DFT results

compound, theory, volume change on adding the dopant [Å³], remaining energy difference once the dopant is removed [eV], absolute residual ΔV after dopant removal [Å³]
silicon contacted by amorphous Ti0.50Si0.50 (wide sample 3) with P in place of Si at site 3 of plane 5 (4 neighboring Si atoms), r2SCAN meta-GGA, -2.88, -0.00025, 0.36
"As for Si in plane 2 (site 4, with 1 Ti and 4 Si as neighbours) at a contact of amorphous Ti0.62Si0.38 on Si, sample 2", r2SCAN meta-GGA, 7.68, 0.00029, 0.022
"aluminum dopant occupying germanium site 4, surrounded by 2 Ti, 3 Ge and 1 Si, in the film of an a-Ti0.33(Si,Ge)0.67-on-Si0.5Ge0.5 contact (sample 4)", r2SCAN meta-GGA, -0.355, 0.0014, 0.030
"Ga-for-Si substitution at plane 5, site 1 (4-fold coordinated by Si) in a-Ti0.50Si0.50-on-Si contact sample 7", r2SCAN meta-GGA, 0.769, 0.00034, 0.070
"interstitial B in the amorphous film of an a-Ti0.50Si0.50/Si contact (site 2, 1 Ti and 2 Si neighbors, sample 4)", r2SCAN meta-GGA, 15.2, 0.00055, 0.22
"Se for Si in plane 2 (site 2, with 2 Ti and 3 Si as neighbours) at a contact of amorphous Ti0.50Si0.50 on Si, sample 14", r2SCAN meta-GGA, 14.4, 0.65, 17